Calculated properties

Formula & Symmetry & Theory & Lowest optical phonon at the zone centre (negative if imaginary) [cm⁻¹] \\
\hline
BiSbSe$_2$Te & R3m, #160 & PBE+D3(BJ) & 46.23 \\